r2SCAN gives a TiO2(10-1) slab in No. 2 an E_surf of 0.52 J/m^2. In experiments on TiO2 (rutile, P42/mnm), the mean surface energy is 2.2 J/m² (calorimetry).

r2SCAN gives an Al2GeO5(001) slab in No. 9 (remark: may be polar) an E_surf of 1.71 J/m^2.

r2SCAN predicts that the (10-1) surface of YSb3S4Br4 in Pm has an E_surf of 0.13 J/m^2.

r2SCAN+rVV10 gives a Rb2PtSe2(130) slab in No. 71 an E_surf of 0.52 J/m^2.

r2SCAN gives a Ta3Re3N(331) slab in No. 227 an E_surf of 2.97 J/m^2.

r2SCAN+rVV10 gives a Li12Pt9Al26Si(0001) slab in No. 164 an E_surf of 1.14 J/m^2.

r2SCAN+rVV10 gives a Cu2PtGa(221) slab in No. 123 an E_surf of 1.69 J/m^2.

vdW-DF3-opt2 predicts that a Pb3Ta2S4(0001) slab in No. 166 has an E_surf of 0.38 J/m^2.

r2SCAN gives a NaCa12BiSn4Te18(210) slab in No. 123 an E_surf of 0.40 J/m^2.

r2SCAN predicts that a NaAgGaAlO4(010) slab in No. 7 has an E_surf of 1.05 J/m^2.

r2SCAN gives the (10-14) surface of Li4Ba3SrP4 in P-3m1 an E_surf of 0.67 J/m^2.

r2SCAN predicts that the (103) facet of Hf3O4(CO4) in No. 121 has an E_surf of 1.03 J/m^2.

PBEsol gives a Ta5CuAu4(010) slab in No. 65 an E_surf of 1.92 J/m^2.

r2SCAN+rVV10 predicts that a BiRh3Te2(310) slab in No. 63 has an E_surf of 0.85 J/m^2.

r2SCAN predicts that a Cu2AsO4(103) slab in No. 141 has an E_surf of 0.50 J/m^2.

r2SCAN gives an Ac2GaAlO6(111) slab in No. 123 an E_surf of 1.63 J/m^2.

r2SCAN gives the (111) surface of NaTlCu12Al16Th2O48 in Cmmm (remark: may be polar) an E_surf of 1.78 J/m^2.

PBEsol gives an Au2Ti4N3(01-15) slab in No. 164 an E_surf of 1.49 J/m^2.

r2SCAN gives the (110) surface of CuGa2O2(PO4) in C2/c an E_surf of 0.77 J/m^2.

r2SCAN gives a VReSi4(11-2) slab in No. 12 an E_surf of 2.07 J/m^2.

r2SCAN+rVV10 predicts that a Pb8Bi9Te9(11-1) slab in No. 12 has an E_surf of 0.38 J/m^2.

r2SCAN predicts that a Pd4Sb(110) slab in No. 12 has an E_surf of 1.22 J/m^2.

r2SCAN predicts that a Mg32TeSe25S6(11-20) slab in No. 187 has an E_surf of 0.86 J/m^2.

r2SCAN+rVV10 gives the (310) surface of Tl2CdGeTe4 in I-42m an E_surf of 0.38 J/m^2.